Formula	Space group	System	Functional	Remark	Result
bare h-La₂O₃(0001)	-	surface O atom (bonded to 3 La, and to Si of the adsorbate; 0.5 Å above the adsorbate-free surface's top heavy atom) beside the adsorbed product of the step SiMe3(NMe2) → SiMe3* + NMe2*, adsorption density 0.83 nm⁻²	r2SCAN on r2SCAN+rVV10 geometries	the product may have lower forms; a little less sure, as it converged slowly	Bader charge of O (with the core hole, counting its charge) -0.92 e
(110)-oriented SrTiO₃/BaTiO₃ perovskite superlattice	-	2/2 cation-layer stacking, stress-free Pc structure	r2SCAN+rVV10	not checked against measurements	mean bond length of Sr 2.763 Å; shortest bond of Sr 2.691 Å; effective coordination number of Sr 11.8; largest displacement of Sr from its ideal site 0.11 Å; mean bond length of Ba 2.813 Å; shortest bond of Ba 2.748 Å
breaking of the Si-N bond of the SiN_x model cluster Si(NHSiH₃)₂(OH)-NHSiH₃ by the HF/H₃O⁺ pair in water	-	3 extra explicit H2O, [preassociated etchant] = 1 M, associative mechanism	ωB97M-V/SMD//B3LYP-D4	this method missed its lab check	electronic energy of the product complex relative to the separated reactants -137.1 kJ/mol
[Y(OH)₄(H₂O)₂]⁻ anion in water	-	distorted octahedral, S = 0	ωB97M-V/SMD//B3LYP-D4 with no outer waters	-	HOMO energy -9.940 eV; LUMO energy (may be a diffuse state) 0.630 eV; continuum solvation energy -344.5 kJ/mol; dipole moment (about the center of mass) 11.36 D
HfO2/SiO2 on Si(001) (model 2)	-	Si atom (bonded to 3 Si at 2.37 to 2.42 Å; 0.0 Å from the defect's centre; 0.3 Å into the Si from the Si/SiO2 interface at the channel's lower face) at a Si dangling bond (backed by three Si) (charge -1; 0.3 Å into the Si from the Si/SiO2 interface at the channel's lower face) in a stack	PBEsol ΔSCF on HSE06 geometries	atoms' shifts narrowly missed their lab check; one small model of the interface; the frozen core made Si's shifts 12% too large in test molecules	core-level Si 2p binding-energy shift (relative to the same atom without the defect) -1.24 eV; initial-state part of the Si 2p shift (relative to the same atom without the defect) -0.97 eV; final-state (screening) part of the Si 2p shift (relative to the same atom without the defect) -0.27 eV
the reaction RhH(PF3)4(g) + AlH(CH3)2(g) → RhAl(s) + 4 PF3(g) + 2 CH4(g)	-	-	ωB97M(2) with measured sublimation enthalpies and rev-vdW-DF2's formation energy of the solid	the same calculation in ωB97M-V missed its lab check	reaction enthalpy at 298 K -1.58 eV
bare (1̄11) surface of monoclinic ZrO₂	-	-	HSE06 ΔSCF on r2SCAN+rVV10 geometries	its lab check passed, but had no case like this; its calibration, in a metal, may not carry over	core-level Zr 3d5/2 binding energy (interior line, about 4 Å deep, from the vacuum level, calibrated to one measured line) 186.76 eV
MoCl₂⁻ + O dissociation channel of isolated MoOCl₂⁻	-	-	ωB97M-V//ωB97X-D3(BJ)	not checked against measurements	dissociation energy at 0 K 6.37 eV
adsorbate-free (111) surface of CoSi₂ with Si/Co/Si as its top three atomic layers	-	I atom (bonded to Si, and to Co of the surface) of intact adsorbed SiH2I2, adsorption density 0.91 nm⁻²	r2SCAN+rVV10	at best metastable, as a reacted form is lower	bond length I-Si 2.53 Å; bond length I-Co (to the surface) 2.68 Å; height above the adsorbate-free surface's top heavy atom 2.3 Å
Si0.5Ge0.5(100)-(2×1), with one H on each dimer atom	-	etch step (*Si)2GeH2 + H(g) → (*Si)GeH3 + *Si• (H• breaking the Ge-Si back bond, from the Ge side; once the site has reacted with 1 H2), at a site where one Ge atom starts bonded to H at 1.53, H at 1.54, Si at 2.39, Si at 2.40 Å, 1.22 nm² cell	HSE06-D3(BJ)//r2SCAN+rVV10	not checked against measurements; one random arrangement of the alloy	reaction energy (from the separated reactants to the product) -0.90 eV
amorphous In-Ga-Zn oxide (In:Ga:Zn = 4:1:1)	-	O atom (bonded to 3 In and 1 Ga; 3.62 Å from the defect) at interstitial H (charge +1; as a hydroxyl; nearest metals In at 2.5 Å, In at 2.6 Å, In at 2.8 Å, Ga at 3.1 Å and In at 3.1 Å)	DFT (r2SCAN)	such values missed their lab check; a learned potential made the glass	quadrupole coupling C_Q of ¹⁷O 2.53 MHz; field-gradient asymmetry η 0.48
amorphous SiO2 with 4.1 OH per nm²	-	reaction O-H* + AlMe2(OiPr) → O-AlMe2* + iPrOH (AlMe2(OiPr) = isopropoxodimethylaluminium) at a full inhibitor layer of bis(dimethylamino)dimethylsilane (bound by SiMe2(NMe2)2 + H* → SiC4H12N* + C2H7N; 2.1 per nm²), 1.45 nm² cell	ωB97M-V//r2SCAN+rVV10	not checked against measurements; one patch of a glass that a learned potential made; the slab has a lower form	reaction energy (from the separated reactants to the adsorbed products) -1.41 eV; reaction energy (from the separated reactants to the separated products) -0.37 eV
4H-SiC	P6₃mc	Au_Si, substitutional site 2b, coordination number 4 with C ligands, mean bond length at the site 1.89 Å	r2SCAN with HSE06 band edges	such peaks were too low in GaN	emission peak if radiative (hole capture at charge -1) 1.52 eV
Si-terminated HfSi(210) (lattice parameters b < c < a) covered with atomic chlorine	-	in-plane cell area 1.07 nm²	rev-vdW-DF2	the surface itself rearranges	work function (9.4 per nm²) 5.62 eV; mean Bader charge per adsorbate (9.4 per nm²) -0.61 e
bare Ru(0001)	-	O atom (in CO; bonded to C) of reacted CoCp(CO)2 (split into C6H5CoO (on Ru) and CO (on Ru)), coverage 0.99 per nm²	PBEsol ΔSCF on r2SCAN+rVV10 geometries	not checked against measurements; other products may be lower	core-level O 1s binding-energy shift (relative to O bonded to C in gaseous CoCp(CO)2, after adding the adsorbate-free surface's work function) -2.05 eV
gaseous SnH3F	-	name: fluorotrihydridotin	ωB97M-V//ωB97X-D3(BJ)	-	H 1s share of the orbital emptied by vertical ionization 52 %; F 2p share of the orbital emptied by vertical ionization 23 %; Sn 5p share of the orbital emptied by vertical ionization 21 %; root-mean-square radius of the orbital emptied by vertical ionization 1.8 Å
N at the symmetric Σ3 (111)[11̄0] tilt GB in body-centered cubic Mo	-	interstitial, 1.45 solute atoms/nm²	PBEsol + Landauer transport	the same calculation in r2SCAN missed its lab check on pure metals' clean boundaries; may not be converged	specific resistance added to the clean boundary's 0.043 fΩ m²; specific resistance 0.813 fΩ m²; mean electron reflection probability 50.4 %; Landauer conductance per area 0.6207 ×10¹⁵ S/m²
a-Si:H with 10 at.% H (H₁₂Si₁₀₈ model)	-	reaction Si-Si + NH3 → Si-NH2 + H-Si of one molecule with one Si-Si bond, at one 2.48 Å bond picked for a low transition state, with the attacked Si bonded to 1 H and 3 Si, and the leaving Si to 4 Si at angles of 101°, 118° and 126° to the bond	rev-vdW-DF2 on r2SCAN+rVV10 geometries	not checked against measurements; a learned potential made the glass; other bonds change too; some cells of the glass have a lower form	energy of the molecule beside the bond before it reacts (relative to the free gas and the empty glass) -1.15 eV
the gas-phase dissociative ionization e⁻ + GaCl(OiPr) → GaCl⁺ + OiPr + 2 e⁻	-	-	B2GP-PLYP-D3(BJ)//ωB97X-D3(BJ)	not checked against measurements	thermochemical threshold energy at 0 K 11.49 eV
3R-MoS2	R3m	Zn on Mo's site, with the pure elements as reservoirs	r2SCAN+rVV10 with HSE06 band edges	not checked against measurements	formation energy with Fermi level in mid gap 4.95 eV; most stable charge with Fermi level in mid gap -1 e
aqueous oxidation of the Si-Si bond of SiH2(OH)-Si(SiH3)2GeH3 (a cluster model of SiGe) by peracetic acid	-	3 more waters included explicitly, 1 mol dm⁻³ etchant, oxidation proceeds stepwise	LC-ωPBE-D3(BJ)/SMD//B3LYP-D4	this method missed its lab check	Gibbs energy of the reactant complex relative to the separated reactants (25 °C) 20.3 kJ/mol; Gibbs energy of the first transition state relative to the separated reactants (Si-O forms and H transfer, 25 °C) 83.4 kJ/mol; Gibbs energy of the intermediate relative to the separated reactants (adduct, 25 °C) 75.8 kJ/mol; Gibbs energy of the second transition state relative to the separated reactants (Si-O forms, Si-Si breaks and O-O breaks, 25 °C) 96.6 kJ/mol; Gibbs energy of the product complex relative to the separated reactants (25 °C) -478.7 kJ/mol
bare NiAl (110) substrate	-	C atom (in C2H3O; bonded to O and C, and to Ni of the surface) of reacted acetic acid (split into C2H3O (on Al and Ni) and OH (on Al and Ni)), adsorption density 1.08 nm⁻²	RPBE ΔSCF on r2SCAN+rVV10 geometries	its lab check passed, but had no case like this; other products may be lower	core-level C 1s binding energy (from the Fermi level, calibrated to one measured line) 285.16 eV
wurtzite GaN with Sc on 8.33% of the cation sites	-	(0001) film at +3% biaxial strain, one quasi-random Ga44Sc4N48 cell	HSE06 on r2SCAN+rVV10 geometries	this method missed its lab check	calculated band gap (counting any defect levels) 2.97 eV
(111)-oriented TiN with O on every N site of the next growth layer and H attached to one of every three such O atoms	-	C atom (bonded to 2 H, C and Ga; one of 3 alike) of intact adsorbed GaEt3, adsorption density 1.08 nm⁻²	r2SCAN ΔSCF on r2SCAN+rVV10 geometries	its lab check passed, but had no case like this; an idealized termination; the hole is probably overscreened in this small cell	core-level C 1s binding energy (from the Fermi level, calibrated to one measured line) 284.08 eV
Mo2IrB2	Pnnm	r2SCAN structure, axes c < a < b	hybrid DFT (HSE06)	-	mean Fermi velocity 4.27 ×10⁵ m/s
a-In–Ga–Zn–O with cation ratio In:Ga:Zn = 5:1:6	-	Zn atom (neighbours O at 1.94, 1.97, 2.07 and 2.42 Å; H at 1.64 Å; nearest metal Zn at 2.93 Å; 1.64 Å from the defect) at an O vacancy holding one H (charge +1; as H on metal; the missing O was bonded to 1 In and 3 Zn; nearest metals Zn at 1.8 Å, In at 2.1 Å, Zn at 2.4 Å, Zn at 2.4 Å and In at 3.6 Å)	LAK ΔSCF on r2SCAN geometries	not checked against measurements; a learned potential made the glass; without the cell's charged background, about 0.2 eV higher per unit of positive charge	core-level Zn 2p binding-energy shift (relative to its element's mean in the defect-free film) 0.06 eV
MgO	-	As_O, 300 K, defect conc. 1E20/cm3, q = +1, 2 unpaired e⁻, relaxation-time approx., excl. free-carrier scattering	PBEsol (partly with r2SCAN force constants) + T-matrix and Boltzmann transport	the same calculation in r2SCAN missed its lab check on dopants that give free carriers; the defect's scattering is probably a little low; leaves out scattering by the defect's spin or reorientation	phonon frequency (below which 50% of the heat is carried) 5.5 THz; phonon mean free path (below which 50% of the heat is carried) 23 nm
the gas-phase dissociative ionization e⁻ + SnMe3 → SnMe2 + CH3⁺ + 2 e⁻	-	-	PBE0-D3(BJ)//ωB97X-D3(BJ)	not checked against measurements	thermochemical threshold energy at 0 K 11.68 eV
antiparallel BL HfS₂ in the AbC AcB → AbC BaC sliding transition	-	compressive normal stress of 1 GPa across the layers, letters run bottom to top, capital letters denote anions	optB86b-vdW	not checked against measurements	lattice constant (fixed at the lone layer's) 3.612 Å; change in the electrostatic potential step (vacuum above minus below) -99.7 mV; switchable 2D polarization (half the magnitude of the change in the vertical dipole per area) 0.441 pC/m; 2D elastic constant C11 of one layer 84.6 N/m; 2D elastic constant C12 of one layer 14.8 N/m
gas-phase reaction VOI3 → VOI2 + I	-	-	a collision-limit estimate on ωB97M-V//PBE0-D3(BJ)	not checked against measurements; unsure, as CCSD(T) disagrees	log10 of an upper bound on the high-pressure rate constant in s⁻¹ (200 °C) 1.3; log10 of an upper bound on the high-pressure rate constant in s⁻¹ (300 °C) 4.1; log10 of an upper bound on the high-pressure rate constant in s⁻¹ (400 °C) 6.0
H–Si(100)(2×1) with one Si–H bond per dimer atom	-	band of the symmetric Al-C stretch of CH3 bonded to Al (mixed with the rock of CH3 bonded to Al; one mode per cell) at the reacting site after the step Si-H* + AlMe3 → Si-AlMe2* + CH4, in-plane cell area of 1.2 nm²	r2SCAN+rVV10	the product may have lower forms	harmonic wavenumber 582 cm-1
aqueous-phase Si–N bond breaking by H₃PO₄ in silicon nitride modeled by the Si(NH₂)F₂-NHSiH₃ cluster	-	3 additional explicit water molecules, 1 M etchant, associative mechanism	LC-ωPBE-D3(BJ)/SMD//B3LYP-D4	this method missed its lab check; the change with temperature is unreliable; probably overstates the barrier, as another protonated group would leave first; ωB97M-V's Si-N barriers are far below those from measured etch rates	log10 of the Eyring rate per bond in s⁻¹ (80 °C, 1 mol/L of etchant) 6.2; log10 of the Eyring rate per bond in s⁻¹ (160 °C, 1 mol/L of etchant) 5.5